Computed values

compound; functional; remark; thermochemical threshold at 0 K [eV]
electron-attachment-induced cleavage of vapor-phase WF3Cl into neutral WF3 and the atomic chlorine anion; r²SCAN-D4//ωB97X-D3(BJ); "not checked against measurements; a ground state's spin is unsure"; 0.45